First-principles data

formula & space group & case & functional & bulk modulus [GPa] \\
\hline
In2GaBP4 & I-42m & on the lattice of In2GaBAs4 & GGA-PBEsol & 47 \\
CuPbSc & P6$_3$mc & - & GGA-PBEsol & 86 \\